Crystal; Symmetry; Case; Theory; Electron effective mass [m_e]; measured
GaP; R-3m; at 8 GPa; r2SCAN+D3(BJ); 0.28; GaP (F-43m) at ambient pressure: electron mass = 0.254 m_e